Calculated properties

| crystal | symmetry | system | method | remark | result | lab value |
|---|---|---|---|---|---|---|
| rock-salt ScN | - | neutral N monovacancy, 32-atom cell, N-rich | AM05 | doubtful: it includes the strain energy of another functional's geometry | formation energy 3.29 eV | - |
| TeSe | P4/mmm, #123 | (110) face, 17.2 Å film | optB88-vdW | doubtful | density of states within about 0.2 eV of the Fermi level 0.662 states/eV per atom | - |
| SnSiGeC | Pmm2, #25 | - | DFT (PBE) | - | density of states within about 0.4 eV of the Fermi level 0.304 states/eV per atom | - |
| rutile HfO₂ | P4₂/mnm, #136 | N-on-O substitution, 1 in 16 | HSE06@PBE | - | calculated widest gap near the Fermi level 2.589 eV; calculated gap between filled and empty levels 2.493 eV; net spin moment of the cell 1 μB; largest spin moment on one atom 0.262 μB | undoped HfO2 (amorphous): band gap = 5.7 eV (electron energy loss spectroscopy) |
| 211 MAX phase Nb₂AlC | - | Zn-on-Al substitution, 1 in 8 | DFT (PBEsol) | - | substitution energy 0.70 eV | - |
| cinnabar-type CdTe | - | (101̄0) face, 9.3 Å film | SevenNet-l3i5 (machine-learned potential) | - | surface energy 0.23 J/m2 | - |
| In3GaAs2Sb2 | Fmm2 | - | PET-MAD-S 1.6 (machine-learned potential) | - | bulk modulus 50 GPa | - |
| FeB | Cmcm, #63 | (001) face, 8.9 Å film | DFT (PBEsol) | - | density of states within about 0.2 eV of the Fermi level 0.794 states/eV per atom; spin polarisation near the Fermi level -55.49 %; largest spin moment on one atom 1.694 μB | - |
| TaNb₅As₆ | P6̄m2, #187 | neutral Nb monovacancy (site 2 of 3), 36-atom cell | DFT (r2SCAN) | - | density of states within about 0.4 eV of the Fermi level 0.496 states/eV per atom | - |
| cubic LuCu₅ | - | Pd-on-Cu substitution (16-fold site), 1 in 20 | DFT (PBE) | - | density of states within about 0.4 eV of the Fermi level 0.494 states/eV per atom | - |
| CdMg₃F₈ | C2/m, #12 | O-on-F substitution (site 3 of 3), 12.5% O | DFT (r2SCAN) | - | calculated widest gap near the Fermi level 2.896 eV; calculated gap between filled and empty levels 2.152 eV | - |
| Sc₃In₄GaBAl₃N₁₂ | P3, #143 | - | PET-OMat-S (machine-learned potential) | - | volume 12.9 Å³/atom | - |
| Sn3SiS8 | C2/m | sheet, 1 layer | PBE+D3(BJ) | - | cleavage energy 0.33 J/m2 | - |
| Fe₂Co₃Al | P4/mmm, #123 | (110) face, 6.1 Å film | DFT (PBE) | - | mean distance to the nearest neighbour 2.412 Å; distance between the film's outermost nuclei 4.329 Å; shortest distance between two atoms 2.379 Å | - |
| CaHfNi₂C₂ | P4̄m2, #115 | neutral Ca monovacancy, 24-atom cell | DFT (LDA) | - | density of states within about 0.4 eV of the Fermi level 0.518 states/eV per atom | - |
| α-AuSe | - | 2D form, 2 layers | PBE+D3(BJ) | - | work function 4.92 eV | - |
| InAl₃P₄ | P3m1, #156 | - | DFT (PBE) | - | lattice constant a 3.963 Å; lattice constant c 13.04 Å; density 2.993 g/cm³; mean distance to the nearest neighbour 2.406 Å; shortest distance between two atoms 2.379 Å | - |
| Bi₃SbSe₂Te₄ | Cm, #8 | (010) face, 4.3 Å film | DFT (PBEsol) | - | calculated band gap 1.13 eV | - |
| Co₂PtAl | Pmmm, #47 | (110) face, 6.4 Å film | DFT (PBEsol) | - | surface energy 1.82 J/m2 | - |
| Ti₄Si₃Ge | Fmmm, #69 | Al-on-Si substitution (next to 4 Si and 8 Ti), 16.7% Al | DFT (PBEsol) | - | density of states within about 0.4 eV of the Fermi level 0.612 states/eV per atom | - |
| wurtzite InN | P6₃mc, #186 | (112̄0) face, 7.0 Å film | DFT (PBE) | - | calculated band gap 0.55 eV | bulk InN (P63mc): band gap = 0.7 eV (300 K, direct) |
| Sr₂PdO₃ | - | film with its surfaces parallel to the (001) planes, about 13 Å thick, with Ca for the outermost Sr | optB88-vdW | - | ionization potential 3.64 eV | - |
| TaNb2N3 | Cm | - | DFT (PBEsol) | doubtful | density of states within about 0.2 eV of the Fermi level 0.089 states/eV per atom | - |
| Nb2VSn | Ama2 | - | AM05 | - | energy of mixing from V3Sn and Nb3Sn in the Pm-3n structure 35.23 meV/atom | - |
| MgCdZn₂S₄ | R3m, #160 | - | DFT (PBE) | - | lattice constant a 3.969 Å; lattice constant c 39.17 Å | - |
| TiSiC₂ | P3m1, #156 | N-on-C substitution (site 6 of 6), 1 in 24 | DFT (PBEsol) | - | calculated widest gap near the Fermi level 1.105 eV; calculated gap between filled and empty levels 0.000 eV | - |
| MgZnO₂ | R3m, #160 | (112̄0) face, 8.2 Å film | DFT (LDA) | - | electron affinity 4.08 eV | - |
| ZnSiN2 | P3m1 | (11-20) surface, 7.6 Å film | DFT (PBEsol) | - | electron affinity 4.15 eV | - |
| Ba₃ZrSnO₇ | I4mm, #107 | neutral O monovacancy (next to 1 Sn), 24-atom cell, from the pure elements | DFT (PBEsol) | - | formation energy 4.63 eV | - |
| antifluorite Li₂Se | - | - | DFT (PBEsol) | - | formation energy -1.25 eV/atom | formation enthalpy = -401.8 kJ/mol |
| NbMoS₂Se₂ | P6̄m2, #187 | P-on-S substitution, 1 in 8 | DFT (LDA) | doubtful: it includes the strain energy of another functional's geometry | substitution energy 2.27 eV | - |
| wulfenite (PbMoO4) | I41/a | (001) surface, 9.0 Å film | r²SCAN+rVV10 | - | calculated smallest direct gap 2.917 eV | - |